First-principles data

We ran optB88-vdW//rev-vdW-DF2 on SiCl$_{2}$* → SiCl* + Cl* on Ru(0001) (remark: the same calculation in rev-vdW-DF2 missed its lab check) and found that its barrier height from the adsorbed reactant to the transition state is 0.10 eV and its E$_{TS}$ − E(gas-phase reactant) is -3.16 eV.
When the reaction Mo(CH3NCH2)(N(CH3)2)3* → Mo(N(CH3)2)3* + CH3NCH2* on Mo(111) is calculated with optB88-vdW//rev-vdW-DF2 (remark: the same calculation in rev-vdW-DF2 missed its lab check), the barrier height from the adsorbed reactant to the transition state is 0.02 eV.
We ran r²SCAN+rVV10//rev-vdW-DF2 on the elementary step C$_{2}$H$_{6}$* → 2CH$_{3}$* on the Rh(111) surface (remark: the same calculation in rev-vdW-DF2 missed its lab check; the slab's lower magnetic state isn't used) and found that its barrier height from the adsorbed reactant to the transition state is 1.96 eV and its E$_{TS}$ − E(gas-phase reactant) is 1.56 eV.